Simulation summary

| Formula | Space group | System | Theory | Theoretical band gap [eV] | experimental value |
|---|---|---|---|---|---|
| gallium monophosphide(110) surface | - | 11.5 Å thin film | PBE0@PBE | 2.41 | bulk GaP (zincblende, F-43m): band gap = 2.25 eV (300 K) |
| orthorhombic GeSi5(100) surface | Imm2 | d_slab = 7.7 Å, hydrogen termination | DFT (PBEsol) | 1.08 | - |